Relaxed structures from a DFT study of a recoiling As atom in InGaAs2; CuAu-ordered zinc blende structure, bonded to 2 Ga and 2 In, 144-atom cell at 0 K, 66° from pointing at a bonded neighbour, on a line that passes 2.3 Å from the As atom 3.7 Å ahead

They can include metastable forms, forms that only their symmetry keeps from distorting, and reference structures, such as a clean host or a free molecule. Many lattices were held, and may come from another functional. Learned potentials proposed many of the starting structures, and made any amorphous part.

A supercell after a recoil (72 As, 36 Ga and 36 In atoms), relaxed in r2SCAN:
144
Lattice="12.4592 0 11.8422 0 12.4592 11.8422 -12.4592 0 11.8422" pbc="T T T"
As 2.199 0.196 4.087
As -2.029 0.004 4.274
In 4.188 0.019 5.81
In 0.13 0.062 5.755
In -4.097 -0.001 5.89
In 0.042 4.172 5.872
As 0.09 2.079 7.442
As 4.212 2.074 7.446
As -4.119 2.079 7.502
As 0.067 6.262 7.46
Ga -2.001 2.08 8.778
Ga 2.153 2.085 8.829
Ga 6.275 2.063 8.826
Ga 2.141 6.232 8.835
Ga -2.03 6.344 8.781
Ga -6.184 2.115 8.9
As -1.985 4.267 10.123
As 2.145 0.004 10.191
As 10.457 0.026 10.21
As 6.261 4.144 10.189
As 2.12 4.155 10.204
As -2.027 8.348 10.223
As 2.157 8.307 10.228
As -10.116 0.093 10.423
As -6.582 4.09 10.355
In -4.326 4.348 11.548
As -2.948 2.067 11.678
In -12.355 0.039 11.783
In 0.041 4.165 11.812
In 4.198 4.164 11.803
In -4.116 8.281 11.814
In 0.064 8.326 11.809
In -7.957 0.418 12.219
In -8.744 3.645 12.365
As 0.112 2.073 13.418
As 4.22 2.069 13.39
As 8.323 2.071 13.39
As -4.114 6.179 13.406
As 0.07 6.242 13.4
As 4.223 6.262 13.39
As 0.06 10.417 13.388
As -3.915 1.997 13.782
Ga -6.366 1.768 14.363
Ga -10.347 2.347 14.455
Ga -6.236 6.128 14.741
Ga -2.018 10.378 14.75
Ga 2.151 10.47 14.736
Ga 2.169 2.089 14.768
Ga 6.273 2.055 14.766
Ga 10.371 2.086 14.768
Ga -2.003 6.196 14.752
Ga 6.287 6.2 14.768
Ga 2.153 6.256 14.758
Ga -1.794 2.041 15.004
As -6.239 3.934 15.917
As 2.163 0.011 16.133
As 6.282 4.129 16.136
As -10.351 4.207 16.111
As 2.146 4.175 16.124
As 10.415 4.162 16.136
As -6.206 8.242 16.086
As -2.031 8.287 16.104
As 6.286 8.258 16.143
As 2.146 8.357 16.084
As -1.966 4.178 16.212
In -8.225 4.126 17.645
In -4.183 4.074 17.614
In 4.23 0.007 17.74
In 4.205 4.135 17.737
In 8.352 4.158 17.746
In -8.263 8.292 17.713
In -4.131 8.276 17.677
In 0.073 8.284 17.677
In 4.191 8.31 17.717
In 0.122 4.169 17.79
In 8.338 8.278 17.763
As -4.15 6.174 19.235
As 0.11 10.407 19.206
As -4.111 2.066 19.299
As 4.203 2.071 19.346
As -8.254 6.197 19.283
As 4.164 6.231 19.31
As 0.067 6.252 19.347
As -8.266 10.367 19.312
As -4.117 10.351 19.287
As 4.207 10.405 19.284
As 8.366 10.368 19.337
As 0.09 2.069 19.359
As 8.283 6.205 19.38
Ga -1.983 10.278 20.549
Ga -2.069 6.2 20.617
Ga -2.026 2.078 20.661
Ga -6.185 6.209 20.655
Ga 2.135 6.229 20.731
Ga -6.208 10.339 20.655
Ga 2.136 10.393 20.652
Ga 6.275 10.374 20.677
Ga 10.449 10.419 20.705
Ga 2.143 2.068 20.768
Ga 6.162 6.166 20.759
Ga -10.235 10.456 20.829
As -1.916 12.334 21.928
As -2.098 4.159 21.998
As -6.163 8.285 22.035
As -2.028 8.267 21.996
As 2.122 8.327 22.041
As -6.298 12.432 22.003
As 6.293 12.448 22.041
As 2.126 4.147 22.105
As 6.262 8.286 22.053
In -4.169 12.15 23.401
In -4.134 4.152 23.642
In -0.034 4.183 23.577
In 4.187 8.221 23.643
In -4.084 8.288 23.637
In 0.037 8.294 23.625
In 4.22 12.433 23.642
In 8.372 12.449 23.64
In -8.225 8.369 23.651
In 0.077 12.447 23.651
As -0.08 2.125 25.196
As 4.158 6.101 25.216
As -4.092 6.223 25.248
As 0.042 6.231 25.234
As 4.208 10.334 25.224
As 0.064 10.368 25.238
As 8.358 10.368 25.238
As -8.221 10.484 25.232
As -4.089 10.349 25.28
Ga -2.014 6.239 26.617
Ga 2.123 6.283 26.615
Ga -6.198 10.329 26.647
Ga 6.276 10.347 26.595
Ga -1.984 10.37 26.63
Ga 2.146 10.404 26.602
As -6.154 12.416 27.949
As -2.023 8.304 28.014
As 2.12 8.349 27.968
As 6.291 12.429 27.965
As -1.935 12.38 28.085
In 0.08 8.37 29.6
In -4.091 12.438 29.572
In 0.15 12.424 29.651
As 0.132 10.398 31.284

A supercell after a recoil (72 As, 36 Ga and 36 In atoms), relaxed in r2SCAN:
144
Lattice="12.4592 0 11.8422 0 12.4592 11.8422 -12.4592 0 11.8422" pbc="T T T"
As 2.231 0.172 4.051
In 4.248 0.045 5.748
In 0.034 4.162 5.896
As 0.176 2.013 7.371
As 4.248 2.065 7.428
As -4.066 2.074 7.524
As 0.01 6.203 7.551
Ga -1.872 1.95 8.719
Ga 2.193 2.054 8.811
Ga 6.299 2.059 8.818
Ga 2.139 6.224 8.85
Ga -2.09 6.2 8.917
Ga -6.13 2.133 8.965
As 10.467 0.006 10.211
As -1.751 4.006 10.153
As 2.187 4.133 10.19
As 6.274 4.14 10.177
As -2.043 8.302 10.242
As 2.154 8.309 10.23
As -6.131 0.004 10.261
As -10.09 0.106 10.445
As -3.647 2.795 11.072
In -12.341 0.042 11.784
In 8.383 0.015 11.801
In 4.239 4.156 11.811
In -5.047 4.75 11.838
In 0.062 8.321 11.809
In 0.206 4.115 11.884
In -7.879 0.45 12.22
In -8.901 3.628 12.423
As -3.805 1.88 13.363
As 0.176 2.002 13.4
As 4.239 2.055 13.393
As 8.319 2.072 13.41
As 0.076 6.231 13.399
As 4.231 6.261 13.388
As 0.06 10.413 13.381
As -4.188 6.401 13.554
Ga -6.206 1.874 14.292
Ga -10.393 2.334 14.497
Ga 2.176 10.454 14.69
Ga -1.827 2.019 14.812
Ga 2.204 2.057 14.788
Ga 6.276 2.055 14.788
Ga 10.362 2.071 14.791
Ga -1.985 6.166 14.77
Ga 2.163 6.247 14.761
Ga 6.288 6.2 14.779
Ga -2.013 10.374 14.752
Ga -6.319 6.227 14.856
As -6.241 3.976 15.915
As -6.097 0.004 16.018
As -1.997 4.103 16.135
As -10.366 4.211 16.129
As 2.144 4.155 16.119
As -2.033 8.274 16.102
As 2.137 8.36 16.063
As -2.023 12.444 16.132
As 6.273 4.131 16.152
As 10.414 4.152 16.152
As -6.246 8.318 16.177
As 6.3 8.255 16.159
In -8.23 4.125 17.646
In -4.183 4.064 17.596
In 0.178 12.458 17.553
In 0.084 4.123 17.746
In -4.12 8.29 17.703
In 0.075 8.27 17.676
In 4.181 8.326 17.686
In 4.225 0.016 17.774
In 4.195 4.115 17.752
In 8.349 4.135 17.756
In 8.345 8.236 17.802
In -8.299 8.34 17.79
In -4.087 12.452 17.759
As -4.149 6.162 19.221
As 0.119 10.386 19.208
As 4.229 10.429 19.241
As -4.098 2.05 19.281
As -8.266 6.197 19.287
As 0.049 6.212 19.312
As 4.111 6.253 19.27
As -4.085 10.357 19.325
As 8.373 10.364 19.326
As 0.089 2.049 19.352
As 4.228 2.072 19.387
As 8.267 6.156 19.43
As -8.242 10.409 19.387
Ga -6.186 6.208 20.644
Ga -2.071 6.192 20.604
Ga -1.948 10.32 20.603
Ga 2.163 10.384 20.621
Ga -2.024 2.059 20.652
Ga 2.103 6.212 20.727
Ga 6.098 6.218 20.71
Ga -6.158 10.386 20.72
Ga 6.277 10.394 20.656
Ga 10.447 10.388 20.706
Ga 2.142 2.065 20.774
Ga -10.243 10.477 20.851
As -2.139 4.146 21.982
As -6.156 8.277 22.028
As -2.015 8.255 21.985
As 2.118 8.32 22.023
As 6.234 8.314 22.041
As -1.92 12.354 21.977
As 2.182 12.439 22.019
As 6.306 12.453 22.041
As 2.03 4.141 22.121
As 5.521 4.165 22.067
In -4.146 4.135 23.649
In -0.114 4.177 23.593
In -4.074 8.226 23.615
In 0.04 8.278 23.623
In -8.214 8.371 23.644
In 8.316 8.384 23.645
In -3.983 12.223 23.596
In 0.111 12.394 23.619
In 4.235 12.416 23.648
In 4.166 8.216 23.651
As -0.106 2.116 25.209
As 4.133 6.103 25.239
As 0.03 6.225 25.247
As 0.062 10.342 25.248
As 4.195 10.323 25.242
As -8.184 10.493 25.212
As -4.093 6.192 25.259
As -4.069 10.239 25.279
As 8.345 10.42 25.265
Ga -2.02 6.228 26.631
Ga 2.102 6.293 26.642
Ga -6.16 10.318 26.631
Ga -1.996 10.325 26.637
Ga 2.13 10.383 26.625
Ga 6.257 10.374 26.622
As -2.022 8.274 28.049
As 2.093 8.341 28.024
As -1.962 12.403 28
As 2.164 12.448 27.998
As 6.289 12.444 27.999
In -4.082 12.429 29.539
In 0.1 12.421 29.617
In 0.048 8.317 29.667
As 0.125 10.4 31.282
